the gas-phase dissociation GeMe(OMe)⁻ → Ge(OMe)⁻ + CH3
functional: ωB97M-V//ωB97X-D3(BJ)
remark: not checked against measurements
D(0 K): 2.51 eV

the reaction TiF4* → TiF3* + F* on Al-terminated Al3Ti(110)
functional: RPBE//rev-vdW-DF2
remark: this method puts whole depositions too far uphill
ΔE of reaction with adsorbates at infinite separation: 0.75 eV

the gas-phase reaction GeCl3(NEt2) → GeCl3 + NEt2
functional: PBE0-D3(BJ)
interatomic distance from germanium to the nitrogen atom of the leaving ligand in the reactant: 1.794 angstrom
total Wiberg-Mayer bond index to the leaving ligand: 0.90
relaxed force constant of the dissociating bond: 352 N/m
atoms-in-molecules (AIM) charge on the leaving ligand in the reactant: -0.42 e
electronic dissociation energy with fragments kept at their geometries in the reactant: 314 kJ mol⁻¹

AlN(10-10), with one OH on each top Al and one H on each top N, after replacing 4.3 OH per nm² by Cl, removal of one surface atom as AlCl3(g), 0.93 nm² slab cell
functional: r2SCAN+rVV10
remark: not checked against measurements; an upper bound; the starting surface has a lower form
removal energy at the easiest site found, with any ligands taken from the surface: 6.83 eV

OH-terminated amorphous Al2O3 (7.2 OH nm⁻²), N atom (bonded to H, and to O and 2 Al of the surface) of intact adsorbed NH, coverage 0.90 × 10¹⁴ cm⁻²
functional: HSE06 ΔSCF on r2SCAN+rVV10 geometries
remark: one small patch, and a learned potential made the glass; the surface is metastable, as it has a lower form; at best metastable, as a reacted form is lower; a bond of the surface opens
N 1s binding energy (referenced to the vacuum level of the adsorbate-free surface, calibrated to one measured line): 404.80 eV

free-standing brookite TiO2 nanosheet with (100) faces and 6 cation layers, planes indexed in a 9.2 × 5.4 × 5.1 Å lattice, strained by +2% along both in-plane axes, bare surfaces
functional: r2SCAN+rVV10
remark: not checked against measurements
surface energy σ (mean of both faces, relative to the equally strained crystal): 1.20 J/m2
magnitude of the vacuum-level step across the film: 0.00 eV

gas-phase DEA channel Re(OH)3 + e⁻ → Re(OH)2 + OH⁻
functional: B2GP-PLYP-D3(BJ)//ωB97X-D3(BJ)
remark: not checked against measurements; includes a large, rough spin-orbit shift; a ground state's spin is unsure
thermodynamic threshold (T = 0 K): 2.39 eV

loss of one F atom from adsorbed SiHF2 to the Mo(111) surface, leaving SiHF* and F*
functional: harmonic transition-state theory on RPBE//rev-vdW-DF2
log10 k_fwd (s⁻¹) at 200 °C: 10.0
log10 k_fwd (s⁻¹) at 300 °C: 10.6
log10 k_fwd (s⁻¹) at 400 °C: 11.0
log10(k_rev/s⁻¹) at 300 °C, per site at unit coverages: 7.5

ligand redistribution SiHCl3(g) + AlH(CH3)2(g) → SiH2Cl2(g) + Al(CH3)2Cl(g)
functional: PBE0-D3(BJ)//ωB97X-D3(BJ)
remark: not checked against measurements
H(TS) − H(separated reactants) at 298 K on the singlet (S = 0) surface: -13.5 kJ mol⁻¹

amorphous Ga-Zn-O with Ga:Zn = 5:1, O atom (neighbours Ga at 1.83 Å (which has 4 O), Ga at 1.87 Å (4 O), Zn at 2.01 Å (4 O); H at 2.13 Å; 2.13 Å from the defect) at interstitial H (charge 0; as H on metal; nearest metals Zn at 1.9 Å, Ga at 1.9 Å, Ga at 2.2 Å, Ga at 2.9 Å and Zn at 2.9 Å)
functional: DFT-r2SCAN
remark: a learned potential made the glass; this form is never the stable one in HSE06
s-orbital spin population in the atom's PAW sphere: 0.005 electrons
p component of the local spin magnetization in the PAW sphere: 0.099 electrons

wurtzite gallium mononitride [#186], Na dopant on a Ga site (Na_Ga), charge +1, spin 3/2, about C3v symmetry, nucleus: Ga with 4 N at 1.92 to 1.96 Å, 1.96 Å from the atom with the most spin, mean of 3 alike
functional: PBEsol on HSE06 geometries
⁶⁹Ga quadrupolar coupling constant C_Q: 9.93 MHz
local spin population from Voronoi analysis: 0.001 electrons

InGaZnO4 in the amorphous phase, O atom (bonded to 4 Zn; 3.21 Å from the defect) at an O vacancy (charge 0; the missing O was bonded to 1 In, 1 Ga and 1 Zn; nearest metals Ga at 1.7 Å, Zn at 1.8 Å, In at 2.4 Å, Zn at 3.2 Å and In at 3.4 Å)
functional: HSE06 on r2SCAN geometries
remark: such values missed their lab check; a learned potential made the glass
¹⁷O quadrupole coupling C_Q (eQV_zz/h): 1.68 MHz

aminated monoclinic HfO2(001), with 3.8 bridging NH2 and 3.8 bridging OH per nm², reaction N-H* + MoO2Cl2 → N-MoO2Cl* + HCl (first ligand exchange), in-plane supercell area 1.06 nm²
functional: transition-state theory on rev-vdW-DF2//r2SCAN+rVV10
remark: r2SCAN+rVV10 missed its lab check on barriers; a higher saddle may lie on the way; a lower path may exist; the products lie above the transition state
log10(rate/s⁻¹) per free site from the gas at 1 Torr, 300 °C: 1.8
log10(rate/s⁻¹) per free site from the gas at 1 Torr, 400 °C: 1.6
log10 k (s⁻¹) for barrier crossing from the adsorbed state, 100 °C: -4.3
log10 k (s⁻¹) for barrier crossing from the adsorbed state, 200 °C: -0.5
log10 k (s⁻¹) for barrier crossing from the adsorbed state, 300 °C: 2.0
log10 k (s⁻¹) for barrier crossing from the adsorbed state, 400 °C: 3.7

reaction Ir(cod)* → Ir(cyclo[CCH2CH2CHCHCH2CH2CH])* + H* on Ir(211), cod: 1,5-cyclooctadiene
functional: harmonic transition-state theory on RPBE//rev-vdW-DF2
log10 k_fwd (s⁻¹) at 200 °C: 11.1
log10 k_fwd (s⁻¹) at 300 °C: 11.4
log10 k_fwd (s⁻¹) at 400 °C: 11.6
log10(k_rev/s⁻¹) at 300 °C, per site at unit coverages: 6.0

Ru(C2H3O2)(OH)(H2O)4⁺ (aq), octahedral, doublet, ligand bound by 1 carboxyl O; ligand, in any protonation state: acetate
functional: B3LYP-D4/C-PCM with 12 explicit outer waters
avg. d(Ru–O_carboxyl): 2.050 angstrom
average Ru–OH bond length: 1.969 angstrom
mean Ru–O(aqua) distance: 2.099 angstrom
H-bond count with outer waters (solute as donor): 8
n_HB accepted from outer-shell waters: 5

gas-phase silyl group transfer between Nb(CH3)3Cl2 and Si2H6 producing Nb(SiH3)(CH3)3Cl and SiH3Cl
functional: ωB97X-D3(BJ)
d(Nb-Cl) for the reacting bond of reactant 1: 2.32 angstrom
MBO(Nb–Cl) for the reacting bond in the first reactant: 1.15
q(Nb) (Hirshfeld, reactant 1): 0.79 e
second-reactant Si-Si bond length for the bond that reacts: 2.33 angstrom
Mayer bond index of the reacting Si–Si bond of the second reactant: 0.95
Hirshfeld partial charge on Si at the reaction site of the second reactant: 0.2 e